Simulation summary

We ran r2SCAN on r2SCAN+rVV10 geometries on a C atom (bonded to H and 2 O) of intact adsorbed HCOOH on hydroxylated monoclinic HfO2(001), with 7.6 bridging OH per nm² (coverage 0.95 per nm²) (remark: at best metastable, as a reacted form is lower) and found that its Bader charge of C (ground state) is 1.64 e.